GaCu$_3$Te$_4$ (No. 31) / DFT-HSE06 / calculated band-gap energy 0.00 eV
ScCeO$_3$Cl (No. 12) / DFT-HSE06 / calculated band-gap energy 3.56 eV
RhLuF$_6$ (No. 225) / DFT-HSE06 / calculated band-gap energy 4.41 eV
NaGa2PaBr8 (P2/m) / DFT-HSE06 / calculated band-gap energy 1.53 eV